First-principles data

Cu3HfS4 (Amm2) by DFT-r2SCAN → minimum copper–sulfur bond distance d_min 2.24 angstrom, minimum hafnium–sulfur bond distance d_min 2.49 angstrom
orthorhombic CsMnUS3 (Cmcm, no. 63) by r2SCAN+rVV10 → minimum manganese–sulfur bond distance d_min 2.35 angstrom, minimum uranium–sulfur bond distance d_min 2.77 angstrom, minimum cesium–sulfur bond distance d_min 3.50 angstrom
monoclinic V4W2Al3C3 (C2/c, no. 15) by DFT-r2SCAN → minimum vanadium–carbon bond distance d_min 2.01 angstrom, minimum tungsten–carbon bond distance d_min 2.06 angstrom, minimum vanadium–aluminum bond distance d_min 2.74 angstrom
rhombohedral SrNiZnGa (R3m, no. 160) by DFT-r2SCAN → minimum nickel–gallium bond distance d_min 2.44 angstrom, minimum nickel–zinc bond distance d_min 2.53 angstrom, minimum strontium–nickel bond distance d_min 3.02 angstrom
monoclinic C10H16O (P21, no. 4) by r2SCAN+rVV10 → minimum carbon–hydrogen bond distance d_min 1.09 angstrom, minimum carbon–oxygen bond distance d_min 1.21 angstrom, dNN(C–C) 1.51 angstrom
rhombohedral Ba2AlTe3O12 (R-3m, no. 166) by DFT-r2SCAN → minimum aluminum–oxygen bond distance d_min 1.89 angstrom, minimum tellurium–oxygen bond distance d_min 1.89 angstrom, minimum barium–oxygen bond distance d_min 2.89 angstrom
rhombohedral AgPS2 (R-3, no. 148) by DFT-r2SCAN → minimum phosphorus–sulfur bond distance d_min 2.10 angstrom, minimum silver–sulfur bond distance d_min 2.61 angstrom
hexagonal GdRh5Si3 (P63/m, no. 176) by DFT-r2SCAN → minimum rhodium–silicon bond distance d_min 2.31 angstrom, minimum gadolinium–rhodium bond distance d_min 3.06 angstrom
monoclinic Sc6P2S (P21/c, no. 14) by DFT-r2SCAN → minimum scandium–sulfur bond distance d_min 2.48 angstrom, minimum scandium–phosphorus bond distance d_min 2.63 angstrom
Cs3Pu2Br9 (P-3m1) by r2SCAN+rVV10 → minimum plutonium–bromine bond distance d_min 2.76 angstrom, minimum cesium–bromine bond distance d_min 3.88 angstrom
KAgPuSeS2 (P21/m) by r2SCAN+rVV10 → minimum silver–sulfur bond distance d_min 2.52 angstrom, minimum silver–selenium bond distance d_min 2.67 angstrom, minimum plutonium–sulfur bond distance d_min 2.71 angstrom, minimum potassium–sulfur bond distance d_min 3.23 angstrom
tetragonal Fe2TiIn (P4/mmm, no. 123) by DFT-r2SCAN → minimum iron–indium bond distance d_min 2.72 angstrom, minimum iron–titanium bond distance d_min 2.72 angstrom
tetragonal W2Ir3Ga (P4/mmm, no. 123) by DFT-r2SCAN → minimum iridium–gallium bond distance d_min 2.64 angstrom, minimum tungsten–iridium bond distance d_min 2.73 angstrom
monoclinic Mn2Ru5 (C2/c, no. 15) by DFT-r2SCAN → dNN(Ru–Ru) 2.61 angstrom, minimum manganese–ruthenium bond distance d_min 2.62 angstrom
C14H8I2N4 (P21/c) by r2SCAN+rVV10 → minimum carbon–hydrogen bond distance d_min 1.08 angstrom, minimum carbon–nitrogen bond distance d_min 1.16 angstrom, dNN(C–C) 1.22 angstrom, minimum carbon–iodine bond distance d_min 2.02 angstrom
RbTlSiTeSe2 (C2/m) by r2SCAN+rVV10 → minimum silicon–selenium bond distance d_min 2.23 angstrom, minimum silicon–tellurium bond distance d_min 2.56 angstrom, minimum thallium–selenium bond distance d_min 3.03 angstrom, minimum rubidium–selenium bond distance d_min 3.44 angstrom